Sc₅Zr₃N₈ (space group R-3m, rhombohedral) was studied in r2SCAN meta-GGA, where its slope of wavenumber versus pressure for the highest mode at the Brillouin zone centre equals 3.56 cm⁻¹ per GPa, its mode Grüneisen parameter of the highest-frequency zone-center phonon equals 1.35, its Raman pressure coefficient ∂ω/∂p (highest-frequency Raman line) equals 3.56 cm⁻¹ per GPa, its lowest Grüneisen coefficient of Brillouin-zone-centre vibrations with frequencies exceeding 50 cm⁻¹ equals 1.16 and its bulk modulus from hydrostatic compression equals 231 GPa.
PtZnGe (space group Pnma, orthorhombic) was studied in r2SCAN meta-GGA, where its slope of wavenumber versus pressure for the highest mode at the Brillouin zone centre equals 3.51 cm⁻¹ per GPa, its mode Grüneisen parameter of the highest-frequency zone-center phonon equals 2.07, its Raman pressure coefficient ∂ω/∂p (highest-frequency Raman line) equals 3.51 cm⁻¹ per GPa, its lowest Grüneisen coefficient of Brillouin-zone-centre vibrations with frequencies exceeding 50 cm⁻¹ equals 0.92, its bulk modulus from hydrostatic compression equals 131 GPa and its maximum zone-center phonon frequency without the nonanalytic correction equals 223 cm^-1.
Within r2SCAN meta-GGA, RbBiO₂ (space group C2/c, monoclinic) is found to have a slope of wavenumber versus pressure for the highest mode at the Brillouin zone centre of -2.69 cm⁻¹ per GPa, a mode Grüneisen parameter of the highest-frequency zone-center phonon of -0.11, a Raman pressure coefficient ∂ω/∂p (highest-frequency Raman line) of -1.83 cm⁻¹ per GPa, a lowest Grüneisen coefficient of Brillouin-zone-centre vibrations with frequencies exceeding 50 cm⁻¹ of -0.16, a bulk modulus from hydrostatic compression of 22 GPa and a maximum zone-center phonon frequency without the nonanalytic correction of 554 cm^-1.
Within r2SCAN meta-GGA, Ca₂Cu₃Si₅ (space group Ibam, orthorhombic) is found to have a slope of wavenumber versus pressure for the highest mode at the Brillouin zone centre of 6.49 cm⁻¹ per GPa, a mode Grüneisen parameter of the highest-frequency zone-center phonon of 1.46, a Raman pressure coefficient ∂ω/∂p (highest-frequency Raman line) of 6.55 cm⁻¹ per GPa, a lowest Grüneisen coefficient of Brillouin-zone-centre vibrations with frequencies exceeding 50 cm⁻¹ of 1.03, a bulk modulus from hydrostatic compression of 92 GPa and a maximum zone-center phonon frequency without the nonanalytic correction of 408 cm^-1.
Within r2SCAN meta-GGA, glaserite-type K₃ScV₂O₈ is found to have a slope of wavenumber versus pressure for the highest mode at the Brillouin zone centre of 5.46 cm⁻¹ per GPa, a mode Grüneisen parameter of the highest-frequency zone-center phonon of 0.31, a Raman pressure coefficient ∂ω/∂p (highest-frequency Raman line) of 5.46 cm⁻¹ per GPa, a lowest Grüneisen coefficient of Brillouin-zone-centre vibrations with frequencies exceeding 50 cm⁻¹ of -0.03, a bulk modulus from hydrostatic compression of 55 GPa and a maximum zone-center phonon frequency without the nonanalytic correction of 969 cm^-1.
Within r2SCAN meta-GGA, MoNi3 (space group Pmmn) is found to have a slope of wavenumber versus pressure for the highest mode at the Brillouin zone centre of 2.52 cm⁻¹ per GPa, a mode Grüneisen parameter of the highest-frequency zone-center phonon of 2.33, a Raman pressure coefficient ∂ω/∂p (highest-frequency Raman line) of 2.52 cm⁻¹ per GPa, a lowest Grüneisen coefficient of Brillouin-zone-centre vibrations with frequencies exceeding 50 cm⁻¹ of 1.42, a bulk modulus from hydrostatic compression of 255 GPa and a maximum zone-center phonon frequency without the nonanalytic correction of 276 cm^-1.
Within DFT (PBEsol), Sc2Rh3Ge5 (space group C2/c) is found to have a slope of wavenumber versus pressure for the highest mode at the Brillouin zone centre of 4.16 cm⁻¹ per GPa, a mode Grüneisen parameter of the highest-frequency zone-center phonon of 1.77, a Raman pressure coefficient ∂ω/∂p (highest-frequency Raman line) of 4.30 cm⁻¹ per GPa, a lowest Grüneisen coefficient of Brillouin-zone-centre vibrations with frequencies exceeding 50 cm⁻¹ of -0.81, a bulk modulus from hydrostatic compression of 139 GPa and a maximum zone-center phonon frequency without the nonanalytic correction of 328 cm^-1.
Within r2SCAN meta-GGA, calcite-type AlBO3 (space group R-3c) is found to have a slope of wavenumber versus pressure for the highest mode at the Brillouin zone centre of 3.76 cm⁻¹ per GPa, a mode Grüneisen parameter of the highest-frequency zone-center phonon of 0.66, a Raman pressure coefficient ∂ω/∂p (highest-frequency Raman line) of 3.76 cm⁻¹ per GPa, a lowest Grüneisen coefficient of Brillouin-zone-centre vibrations with frequencies exceeding 50 cm⁻¹ of -0.08, a bulk modulus from hydrostatic compression of 221 GPa and a maximum zone-center phonon frequency without the nonanalytic correction of 1266 cm^-1.
W₂Si (space group I4/mcm, tetragonal) was studied in r2SCAN meta-GGA, where its slope of wavenumber versus pressure for the highest mode at the Brillouin zone centre equals 3.00 cm⁻¹ per GPa, its mode Grüneisen parameter of the highest-frequency zone-center phonon equals 1.80, its Raman pressure coefficient ∂ω/∂p (highest-frequency Raman line) equals 2.30 cm⁻¹ per GPa, its lowest Grüneisen coefficient of Brillouin-zone-centre vibrations with frequencies exceeding 50 cm⁻¹ equals 1.44, its bulk modulus from hydrostatic compression equals 300 GPa and its maximum zone-center phonon frequency without the nonanalytic correction equals 499 cm^-1.
tetragonal diplatinum silicide was studied in DFT (PBEsol), where its slope of wavenumber versus pressure for the highest mode at the Brillouin zone centre equals 3.50 cm⁻¹ per GPa, its mode Grüneisen parameter of the highest-frequency zone-center phonon equals 2.35, its Raman pressure coefficient ∂ω/∂p (highest-frequency Raman line) equals 1.52 cm⁻¹ per GPa, its lowest Grüneisen coefficient of Brillouin-zone-centre vibrations with frequencies exceeding 50 cm⁻¹ equals 1.92, its bulk modulus from hydrostatic compression equals 228 GPa and its maximum zone-center phonon frequency without the nonanalytic correction equals 341 cm^-1.
Within r2SCAN meta-GGA, Ho3CoO6 (space group R-3) is found to have a slope of wavenumber versus pressure for the highest mode at the Brillouin zone centre of 4.99 cm⁻¹ per GPa, a mode Grüneisen parameter of the highest-frequency zone-center phonon of 1.29, a Raman pressure coefficient ∂ω/∂p (highest-frequency Raman line) of 4.99 cm⁻¹ per GPa, a lowest Grüneisen coefficient of Brillouin-zone-centre vibrations with frequencies exceeding 50 cm⁻¹ of -0.35, a bulk modulus from hydrostatic compression of 160 GPa and a maximum zone-center phonon frequency without the nonanalytic correction of 622 cm^-1.
Within r2SCAN meta-GGA, Tl₂MnSnTe₄ (space group I-42m, tetragonal) is found to have a slope of wavenumber versus pressure for the highest mode at the Brillouin zone centre of 3.62 cm⁻¹ per GPa, a mode Grüneisen parameter of the highest-frequency zone-center phonon of 0.41, a Raman pressure coefficient ∂ω/∂p (highest-frequency Raman line) of 3.62 cm⁻¹ per GPa, a lowest Grüneisen coefficient of Brillouin-zone-centre vibrations with frequencies exceeding 50 cm⁻¹ of -0.02, a bulk modulus from hydrostatic compression of 23 GPa and a maximum zone-center phonon frequency without the nonanalytic correction of 200 cm^-1.
RuGa₂ (space group Fddd, orthorhombic) was studied in r2SCAN meta-GGA, where its slope of wavenumber versus pressure for the highest mode at the Brillouin zone centre equals 2.59 cm⁻¹ per GPa, its mode Grüneisen parameter of the highest-frequency zone-center phonon equals 1.56, its Raman pressure coefficient ∂ω/∂p (highest-frequency Raman line) equals 2.59 cm⁻¹ per GPa, its lowest Grüneisen coefficient of Brillouin-zone-centre vibrations with frequencies exceeding 50 cm⁻¹ equals 1.22, its bulk modulus from hydrostatic compression equals 176 GPa and its maximum zone-center phonon frequency without the nonanalytic correction equals 292 cm^-1.
Within DFT (PBEsol), Tm₃B₅O₁₂ (space group Pmna, orthorhombic) is found to have a slope of wavenumber versus pressure for the highest mode at the Brillouin zone centre of 4.27 cm⁻¹ per GPa, a mode Grüneisen parameter of the highest-frequency zone-center phonon of 0.75, a Raman pressure coefficient ∂ω/∂p (highest-frequency Raman line) of 4.00 cm⁻¹ per GPa, a lowest Grüneisen coefficient of Brillouin-zone-centre vibrations with frequencies exceeding 50 cm⁻¹ of 0.42, a bulk modulus from hydrostatic compression of 204 GPa and a maximum zone-center phonon frequency without the nonanalytic correction of 1158 cm^-1.